First-principles data

With r²SCAN+U, we obtain for Mn1 O6 Sc1 W1 in P42nm a hole mass (in the ab plane) of 5.4 m_e and a hole mass (along c) of 8.0 m_e.
With r2SCAN meta-GGA, we obtain for BaMg2IrZn in P4/mmm a plasma frequency of 4.36 eV, a rms Fermi velocity of 6.03 ×10⁵ m/s, a resistivity times mean free path of 17.6 ×10⁻¹⁶ Ω m², a lowest plasma frequency of 4.26 eV, a highest plasma frequency of 4.54 eV and a resistivity times mean free path along best axis of 15.8 ×10⁻¹⁶ Ω m².
Calculations on Ge1 K2 Mg1 Te4 in I-42m with r²SCAN+rVV10 yield an energy above hull of 0.0 meV/atom, a cohesive energy of 3.07 eV/atom, a density of 4.37 g/cm³ and a formation energy with spin-orbit coupling of -0.849 eV/atom.
With r2SCAN meta-GGA, we obtain for Cs1 Ni1 S3 Ta1 in P21/m a mean Bader charge (Cs) of 0.81 e, a mean Bader charge (Ni) of 0.31 e, a mean Bader charge (Ta) of 2.00 e and a mean Bader charge (S) of -1.04 e.
With r2SCAN meta-GGA, we obtain for Cs3Er(AsO4)2 in P-3m1 (remark: 4f levels left out) an energy above hull of 0.0 meV/atom and a density of 5.32 g/cm³.
With r2SCAN meta-GGA, we obtain for Cu1 Mn2 Rh1 in Pmm2 a mean interband ε2 from 800 to 2500 nm of 36.
With r2SCAN meta-GGA, we obtain for Al2 Cu1 Ga1 Ir2 Ti3 in Amm2 a net spin moment (with spin-orbit coupling) of 0.12 μB per formula unit.
With r2SCAN meta-GGA, we obtain for Ge3 Nb4 V1 in I4/mcm a field gradient Vzz (Nb) of 1.72 ×10²¹ V/m², a field gradient's asymmetry (Nb) of 0.28, a quadrupole coupling size (Nb) of 13.3 MHz, a highest NQR line (Nb) of 2.20 MHz, a field gradient Vzz (V) of -4.02 ×10²¹ V/m² and a field gradient's asymmetry (V) of 0.00.
With r2SCAN meta-GGA, we obtain for Au4 Ir1 Sc5 in P4/mmm a colour CIELAB (L*) of 66, a colour CIELAB (a*) of 13, a colour CIELAB (b*) of 12 and a colour CIELAB (C*) of 18.
Calculations on Pd3 Pt5 in P4/mmm with r2SCAN meta-GGA yield a states at the Fermi level of 1.60 per eV per atom.
Calculations on Fe1 Ir1 Zr2 in Fm-3m with r2SCAN meta-GGA yield a formation energy of -0.6 eV/atom.
With r2SCAN meta-GGA, we obtain for B2 ScRh an interband ε2 (3 eV) of 5.9 and an interband ε2 (5 eV) of 13.
Calculations on C3 S3 Ti4 Zr2 in C2/c with r2SCAN meta-GGA yield a states at the Fermi level of 0.23 per eV per atom.
Calculations on NaLuP2S6 in P-1 with r2SCAN meta-GGA yield an elastic constant (C11) of 52.5 GPa, an elastic constant (C12) of 14.8 GPa, an elastic constant (C13) of 19.6 GPa, an elastic constant (C22) of 57.7 GPa, an elastic constant (C23) of 19.6 GPa and an elastic constant (C33) of 36.3 GPa.
With r2SCAN meta-GGA, we obtain for In1 Ru4 Y5 in P4/mmm a bulk modulus of 98 GPa.
With r2SCAN meta-GGA, we obtain for Ga2 In1 N3 in Cmc21 an electrons per atom (filled shells, In 5s) of 0.8, a band centre from the valence band top (filled shells, In 5s) of -5.54 eV, an electrons per atom (filled shells, In 5p) of 0.9, a band centre from the valence band top (filled shells, In 5p) of -2.93 eV, an electrons per atom (filled shells, Ga 4s) of 0.7 and a band centre from the valence band top (filled shells, Ga 4s) of -7.31 eV.
With r2SCAN meta-GGA, we obtain for Mo4 V3 in R-3 a permittivity at 633 nm (ε1) of -1.3 and a permittivity at 633 nm (ε2) of 28.
With HSE06 hybrid DFT, we obtain for Cs2 I2 K2 S1 in I4/mmm a calculated band gap of 2.5 eV.
With r2SCAN meta-GGA, we obtain for Ce1 Hf1 O8 Sr4 in P2/m an energy above hull of 39 meV/atom, a cohesive energy of 6.23 eV/atom, a density of 6.06 g/cm³ and a formation energy with spin-orbit coupling of -3.358 eV/atom.
With r2SCAN meta-GGA, we obtain for Ga2 Y3 in P4/mbm a mean Bader basin volume (Y) of 20.7 Å³ and a mean Bader basin volume (Ga) of 32.4 Å³.
Calculations on As2 Ba2 Ni1 in C2/m with r²SCAN+rVV10 yield a colour CIELAB (L*) of 68, a colour CIELAB (a*) of 1, a colour CIELAB (b*) of 6 and a colour CIELAB (C*) of 6.
Calculations on Br4 Cu2 I1 in P1 with r²SCAN+rVV10 yield a volume of 29 Å³/atom.
With r2SCAN meta-GGA, we obtain for B2 Nd1 Ru2 in Fddd a plasma frequency of 2.87 eV, a rms Fermi velocity of 3.48 ×10⁵ m/s, a resistivity times mean free path of 23.4 ×10⁻¹⁶ Ω m², a lowest plasma frequency of 2.08 eV, a highest plasma frequency of 3.29 eV and a resistivity times mean free path along best axis of 19.7 ×10⁻¹⁶ Ω m².
With r²SCAN+U+rVV10, we obtain for Cl6 K2 Pb1 V1 in P-1 a nearest neighbours (V–Cl) of 2.49 Å, a nearest neighbours (Pb–Cl) of 2.84 Å and a nearest neighbours (K–Cl) of 3.09 Å.